Simulation summary

Crystal & Case & Theory & Remark & log10 of the upper-bound overall first-order rate of one-step unimolecular decomposition in s⁻¹ at 200 °C \\
\hline
gaseous IrH(PF3)4 & 10 Pa in 100 Pa of N2 & unimolecular rate theory on ωB97M(2)//PBE0-D3(BJ) & the same calculation in ωB97M-V missed its lab check on main-group rates & 0.8 \\